formula; space group; system; method; remark; result; expt.
Mn₃CdTe₄; #164; at 1.5 GPa; optB86b-vdW; -; mean atomic volume 24 Å^3/atom; -
TiSiC₂; #156; in the ZrSiC₂ lattice; LDA; -; calculated minimum direct band gap 1.276 eV; -
Al₄Co₁₅; #123; -; SevenNet-l3i5 (machine-learned potential); -; mean atomic volume 12 Å^3/atom; -
ZrNiSi4; P2/c; -; GGA-PBEsol; -; DOS near E_F (about ±0.4 eV) 0.434 states/eV per atom; -
Pb₈LaCa₃; #115; -; revTPSS; doubtful: it includes the strain energy of another functional's geometry; ΔE_f -0.2 eV per atom; -
ZrHfO₄; #115; -; PBEsol+U; -; calculated minimum direct band gap 4.365 eV; -
cubic perovskite AlYO₃; -; at 2.5 GPa; r²SCAN; -; conduction-band effective mass 0.47 mₑ; -
FeCo2Pd; Pmm2; -; GGA-PBE; doubtful: it includes the strain energy of another functional's geometry; ΔE_f 0.1 eV per atom; -
GeSi₆C₆Sn; #160; under uniaxial strain of +1% in the [112̄0] direction; GFN1-xTB (tight binding); -; DOS near E_F (about ±0.4 eV) 0.082 states/eV per atom; -
Al₂Ga; #139; -; LAK; doubtful; DOS near E_F (about ±0.2 eV) 0.325 states/eV per atom; -
AlGaInP₃; #8; ε_biax = -0.75% in the (100) plane; GGA-PBEsol; -; calculated band gap 1.4 eV; -
Cu2Sb-type Fe₂As; -; -; GGA-PBE; -; total magnetic moment per atom 1.1 μB/atom; -
PdCa₄O₆; #167; -; GGA-PBEsol; -; calculated band gap 1.8 eV; -
TlSr; #221; -; GGA-PBEsol; without LO-TO splitting; maximum zone-center phonon frequency (no LO-TO splitting) 92 cm⁻¹; -
δ-WN; #187; at 4 GPa; GGA-PBE; -; volume change -1.041 %; -
Al₄GaIn₃O₁₂; #146; -; r²SCAN; -; hole conductivity effective mass (directional harmonic mean) 2.708 mₑ; -
Ni₂Co₃Si₁₀; #71; ε_biax = -3% in the (100) plane; LAK; doubtful: the k-mesh, or the interpolation on it, may be too coarse; DOS near E_F (about ±0.4 eV) 0.195 states/eV per atom; -
PdSb₂S₆; #12; -; rev-vdW-DF2; -; "lattice constant a 10.56 Å; lattice parameter b 3.825 Å; lattice constant c 9.892 Å; D_calc 4.635 g/cc; mean nearest-neighbor separation 2.389 Å; cell angle beta (conventional cell) 103.5 deg"; -
beta-Si₃N₄; -; under uniaxial strain of +1.2% in the [112̄0] direction; GGA-PBEsol; -; "lattice constant c 2.907 Å; D_calc 3.159 g/cc; mean nearest-neighbor separation 1.739 Å; minimum first-shell coordination distance d_min of N 1.735 Å; distance from nitrogen to the furthest atom in its first coordination sphere 1.748 Å; mean lateral strain ε_lat -0.328 %"; unstrained Si3N4 (β, P63/m): a = 7.608, c = 2.911 Å, density 3.1 g/cm³ (ceramic, hot-pressed)
GaInNSb; #160; -; GGA-PBEsol; -; DOS near E_F (about ±0.2 eV) 0.213 states/eV per atom; -
VTiHf₂O₈; #8; under uniaxial strain of -2.25% in the [001] direction; GGA-PBEsol; doubtful; hole conductivity effective mass (directional harmonic mean) 5.779 mₑ; -
TiZrHfN₃; #156; -; PET-MAD-S 1.6 (machine-learned potential); -; "elastic stiffness constant C44 177.2 GPa; ν_H 0.238; polycrystalline longitudinal sound velocity 6.761 km/s; aggregate shear-wave velocity V_S 3.964 km/s; Θ_D (elastic) 585.9 K"; -
rock-salt RbCl; Fm-3m; -; GW (G0W0 from PBE); -; calculated minimum direct band gap 7.843 eV; band gap 8.5 eV (rock salt, mostly low-temperature values)
Zr₃HfN₄; #65; -; SevenNet-0 (machine-learned potential); -; mean atomic volume 12 Å^3/atom; -